HSE06 run on rhombohedral ordered Mg0.25Hg0.25Zn0.5S (R3m), +1.2% isotropic strain within the (0001) plane finished: a = 4.006 Å, c = 38.71 Å, mass density = 4.481 g/cm³, average nearest-neighbor distance ⟨dNN⟩ = 2.398 Å, shortest Mg nearest-neighbour distance = 2.447 Å, longest Mg bond length in the first coordination shell = 2.453 Å
PBEsol run on CaMn2P2 (P-3m1), -1.5% uniaxial strain along [0001] finished: frequency of the lowest Γ-point optical mode (negative values denote imaginary frequencies) = 157.4 cm⁻¹
DD-r²SCANH run on orthorhombic CdCa2Te2S (Immm), fixed Ca2MgTe2S cell finished: calculated electronic band gap = 1.9 eV
MS1 run on trigonal WTa3Hf2C6 (P-3m1) finished: calculated electronic band gap = 0.0 eV
r²SCAN run on cubic RhNbGe (F-43m) finished: frequency of the lowest Γ-point optical mode (negative values denote imaginary frequencies) = 201.7 cm⁻¹, Tr(κL)/3 at room temperature = 34.80 W m⁻¹ K⁻¹, average lattice thermal conductivity of the isotopically pure crystal at room temperature = 37.81 W m⁻¹ K⁻¹
r²SCAN+D3(BJ) run on monoclinic SnKFI2 (P2_1/m), +1.5% isotropic strain within the (001) plane (remark: without LO-TO splitting) finished: highest-frequency Γ mode without LO–TO splitting = 412 cm⁻¹
r²SCAN+D3(BJ) run on monoclinic Pt2TiS3Se3 (Cm), -1.5% isotropic strain within the (001) plane finished: calculated minimum vertical band gap = 0.659 eV
PET-MAD-S 1.6 (machine-learned potential) run on tetragonal ZnAuAl2Ba (I4mm) finished: ΔHf = -0.5 eV per atom